## Ca₃AlSb₃ [Pnma], (001)-oriented surface, outermost layer Ca, subsurface CaSb, from the bulk band edges
HSE06 results
CBM depth below vacuum: 2.0 eV